First-principles data

LaPbSbO6 (P312), neutral Cu interstitial, 27-atom cell by HSE06 hybrid DFT → theoretical gap between filled and empty levels 0.000 eV
C54-TiSi2 by r2SCAN+rVV10 → density of states within about 0.4 eV of the Fermi level 0.346 states/eV per atom
rhombohedral Y2Rh3Au (R-3m), cadmium atom occupying a gold lattice site, substituted fraction x = 1/4 by BEEF-vdW → density of states within about 0.4 eV of the Fermi level 0.800 states/eV per atom
triclinic Nb5S2 (P-1), neutral interstitial carbon, 28-atom supercell by TASK → density of states within about 0.4 eV of the Fermi level 0.614 states/eV per atom
monoclinic Rb2CuAgZn2S4 (C2/m) by HSE06 hybrid DFT → density 4.004 g/cm³, mean distance to the nearest neighbour 2.522 Å, lattice constant a 13.58 Å, lattice constant b 6.000 Å, lattice constant c 6.124 Å, β of the conventional cell 91.20 °
tetragonal Y3Al2 (P4/mbm), neutral yttrium monovacancy (6-fold site), 30-atom simulation cell, Y-rich chemical potentials by DFT (PBEsol) → defect formation energy 3.26 eV
cubic ScHfRhZn (F-43m), silver atom occupying a rhodium lattice site, substituted fraction x = 1/8 by PBEsol+DMFT → largest lasting moment of a d shell in the paramagnet 0.077 μB, largest instantaneous moment of a d shell 1.226 μB
RhCoNi4Al6 (Pmm2) by HSE06 hybrid DFT → density of states within about 0.4 eV of the Fermi level 0.223 states/eV per atom, spin polarisation near the Fermi level 5.17 %, largest spin moment on one atom 1.491 μB